1. alpha-aluminum oxide (space group #167), oxygen divacancy (Vac_{O}–Vac_{O}), charge -1, spin 1/2, about Ci symmetry, nucleus: O with 4 Al at 1.84 to 1.99 Å, 3.97 Å from the atom with the most spin, mean of 2 alike: DFT-HSE06 smallest-magnitude principal value of the ¹⁷O hyperfine tensor -39.9 MHz, intermediate-magnitude principal value of the ¹⁷O hyperfine tensor -40.1 MHz, largest-magnitude principal value of the ¹⁷O hyperfine tensor -49.1 MHz, core contribution to the ¹⁷O Fermi contact term 1.63 MHz
2. alpha-quartz silica (space group #154), complex formed by a substitutional N impurity at the O site and a substitutional B impurity at the Si site (N_{O}–B_{Si}), charge +1, spin 1/2, about C1 symmetry, nucleus: O with 2 Si at 1.60 to 1.64 Å, 2.88 Å from the atom with the most spin: DFT-HSE06 smallest-magnitude principal value of the ¹⁷O hyperfine tensor -1.19 MHz, intermediate-magnitude principal value of the ¹⁷O hyperfine tensor -1.38 MHz, largest-magnitude principal value of the ¹⁷O hyperfine tensor -5.16 MHz, core contribution to the ¹⁷O Fermi contact term 0.83 MHz
3. monoclinic hafnia, substitutional Co impurity at the Hf site (Co_{Hf}), charge -2, spin 3/2, about C1 symmetry, nucleus: O with 2 Hf at 1.98 to 2.00 Å and 1 Co at 2.16 Å, 2.16 Å from the atom with the most spin: DFT-HSE06 smallest-magnitude principal value of the ¹⁷O hyperfine tensor -7.07 MHz, intermediate-magnitude principal value of the ¹⁷O hyperfine tensor -7.85 MHz, largest-magnitude principal value of the ¹⁷O hyperfine tensor -15.4 MHz, core contribution to the ¹⁷O Fermi contact term 1.69 MHz
4. monoclinic IGZO (InGaZnO4) (space group #10), Ga vacancy defect (Vac_{Ga}), Ga and Zn ordered in rows, charge 0, spin 1/2, about C1 symmetry, nucleus: O with 1 O at 1.32 Å and 1 In at 2.34 Å, part of the defect and with the most spin: DFT-HSE06 (remark: the state is in doubt) smallest-magnitude principal value of the ¹⁷O hyperfine tensor 37.3 MHz, intermediate-magnitude principal value of the ¹⁷O hyperfine tensor 40.2 MHz, largest-magnitude principal value of the ¹⁷O hyperfine tensor -232 MHz, core contribution to the ¹⁷O Fermi contact term 74.4 MHz
5. monoclinic zirconium dioxide (space group #14), substitutional As impurity at the O site (As_{O}), charge +2, spin 1/2, on the O site with 3 Zr at a mean 2.09 Å, about C1 symmetry, nucleus: O with 4 Zr at 2.14 to 2.31 Å, 2.81 Å from the atom with the most spin: DFT-HSE06 (remark: this charge is never the stable one) smallest-magnitude principal value of the ¹⁷O hyperfine tensor -11.9 MHz, intermediate-magnitude principal value of the ¹⁷O hyperfine tensor -12.0 MHz, largest-magnitude principal value of the ¹⁷O hyperfine tensor -30.3 MHz, core contribution to the ¹⁷O Fermi contact term 4.76 MHz